{"compound": "CsHg2TlSe4", "space_group": "I222", "method": "LAK", "average electron effective mass [m_e]": 0.33}
{"compound": "NiAl4", "space_group": "I4/mmm", "method": "OFR2", "remark": "doubtful", "density of states within about 0.4 eV of the Fermi energy [states/eV per atom]": 0.384}
{"compound": "Ti8C3P2N3", "space_group": "P-3m1", "method": "MS-PBEl", "density of states within about 0.4 eV of the Fermi energy [states/eV per atom]": 0.313}
{"compound": "Nb6RuPd", "space_group": "Pm-3", "method": "PET-OMat-S (machine-learned potential)", "V/N [Å3/atom]": 17}
{"compound": "Rh2In5(110)", "space_group": "C2/m", "system": "11.1 Å film", "method": "DFT (PBEsol)", "specific surface energy [J/m2]": 1.2}
{"compound": "TaW2Mo", "space_group": "Fm-3m", "method": "PBEsol+DMFT", "maximum long-time d-shell magnetic moment in the paramagnetic phase [μB]": 0.000, "maximum equal-time d-shell moment [μB]": 1.731}
{"compound": "ordered Ta0.5Nb0.5C", "space_group": "P4/nmm", "system": "Ti(Nb), 1 in 8", "method": "HSE12", "density of states within about 0.4 eV of the Fermi energy [states/eV per atom]": 0.260}
{"compound": "Zr3N4", "space_group": "R-3m", "system": "(11-20) surface, 6.8 Å film", "method": "hybrid DFT (HSE06)", "VBM depth below vacuum [eV]": 4.3}
{"compound": "MnNiFe6Co6", "space_group": "Amm2", "method": "MEAM (force field)", "V/N [Å3/atom]": 11}
{"compound": "4Ha-NbSe2", "system": "Te(Se) (site 3 of 4), 1 in 24", "method": "vdW-DF2", "density of states within about 0.4 eV of the Fermi energy [states/eV per atom]": 0.774}
{"compound": "SnSi2N4", "space_group": "Cc", "system": "neutral Vac(Sn), 28-atom cell", "method": "hybrid DFT (HSE06)", "computed energy gap between occupied and unoccupied states [eV]": 1.661, "total spin moment ms of the cell [μB]": 4, "largest local magnetic moment (spin contribution) [μB]": 0.607}
{"compound": "CdZnGeO4", "space_group": "Imma", "method": "DFT (PBEsol)", "computed largest gap near EF [eV]": 0.760, "computed energy gap between occupied and unoccupied states [eV]": 0.760}
{"compound": "Bi2Si2O7", "space_group": "C2/m", "system": "(110) surface, 11.1 Å film", "method": "DFT (PBEsol)", "VBM depth below vacuum [eV]": 6.3}
{"compound": "ZrAuIn", "space_group": "P63/mmc", "method": "SevenNet-0 (machine-learned potential)", "GH [GPa]": 6.13, "Hill Young's modulus EH [GPa]": 18.02, "c11 [GPa]": 118.8, "c12 [GPa]": 117.0, "c13 [GPa]": 75.03, "c33 [GPa]": 137.5}
{"compound": "NaSi6", "space_group": "Cmcm", "method": "DFT (LDA)", "V/N [Å3/atom]": 19}
{"compound": "B3 AlSb", "system": "Se(Al), 1 in 27", "method": "DFT (r2SCAN)", "remark": "doubtful", "ΔE_sub [eV]": 2.4}
{"compound": "LaRh6Ge3As", "space_group": "P-6m2", "system": "Pb(Ge), 1 in 9", "method": "r²SCAN+SOC", "remark": "doubtful: it includes the strain energy of another functional's geometry", "ΔE_sub [eV]": 1.8}
{"compound": "MnNbO4", "space_group": "I-4m2", "method": "DFT (PBEsol)", "remark": "without LO-TO splitting", "highest optical phonon frequency at Γ [cm⁻¹]": 604}
{"compound": "SrSnO3", "space_group": "C2221", "system": "N substituting for O (site 1 of 4), 1 in 24", "method": "r²SCAN+D3(BJ)", "computed largest gap near EF [eV]": 1.281, "computed energy gap between occupied and unoccupied states [eV]": 0.701, "expt.": "undoped SrSnO3 (perovskite, Pnma): optical gap 4.06 eV"}
{"compound": "MgTl2Cl4", "space_group": "C2/m", "method": "hybrid DFT (HSE06)", "computed largest gap near EF [eV]": 4.293, "computed energy gap between occupied and unoccupied states [eV]": 4.293}
{"compound": "Bi2Ge2O7", "space_group": "C2/m", "system": "(110) surface, 5.7 Å film", "method": "r²SCAN+D3(BJ)", "CBM depth below vacuum [eV]": 3.5}
{"compound": "AmI2", "space_group": "P21/c", "method": "PBEsol+U", "largest local magnetic moment (spin contribution) [μB]": 6.694}
{"compound": "ordered TiMnRhGa0.5Al0.5", "space_group": "P-4m2", "system": "neutral Vac(Ga), 32-atom cell", "method": "DFT (PBEsol)", "total spin moment ms of the cell [μB]": 10.44, "largest local magnetic moment (spin contribution) [μB]": 2.753}
{"compound": "NbWMoS6", "space_group": "P3m1", "system": "Ta substituting for Nb, 1 in 4", "method": "optB88-vdW", "remark": "doubtful: it includes the strain energy of another functional's geometry", "ΔE_sub [eV]": -0.2}
{"compound": "Ruddlesden-Popper Sr3Fe2O6", "space_group": "I4/mmm", "method": "AM05", "remark": "not the ground state", "magnetic moment per atom [μB per atom]": 0.8}
{"compound": "Y2Pt4Ge3Si", "space_group": "P-4m2", "system": "neutral Ge interstitial, 30-atom cell, from the pure elements", "method": "MACE-MPA-0 (machine-learned potential)", "formation energy E_f [eV]": 2.4}
{"compound": "Heusler TiPd2Al", "space_group": "Fm-3m", "method": "DFT (r2SCAN)", "unit-cell parameter a [angstrom]": 6.211}
{"compound": "ZrPd14Bi", "space_group": "P4/mmm", "system": "neutral Bi(Pd) (site 2 of 5), 32-atom cell", "method": "DFT (r2SCAN)", "mean outward relaxation of the nearest neighbours around the defect [angstrom]": 0.035, "maximum host-atom displacement Δr_max [angstrom]": 0.050}
{"compound": "Sn3Te(110)", "space_group": "P4/mmm", "system": "12.3 Å film", "method": "hybrid DFT (HSE06)", "vacuum work function [eV]": 4.0}
{"compound": "BaAgSeF(100)", "space_group": "P4/nmm", "system": "6.5 Å film", "method": "hybrid DFT (HSE06)", "CBM depth below vacuum [eV]": 2.2}
{"compound": "MnAl2", "space_group": "Fddd", "system": "(010) surface, 7.9 Å film", "method": "DFT (LDA)", "magnetic moment per atom [μB per atom]": 0.6}
{"compound": "BaSi2", "space_group": "P4332", "method": "PET-OMAD-S (machine-learned potential)", "heat of formation [eV atom⁻¹]": -0.4, "expt.": "BaSi2 (Pnma): formation enthalpy -36.6 kcal/mol (298 K)"}